r²SCAN run on InGaSbP in Cm, #8 (remark: doubtful: it includes the strain energy of another functional's geometry) finished: energy of mixing from InGaSb2 and InGaP2 in the P3m1 structure = 6.456 meV/atom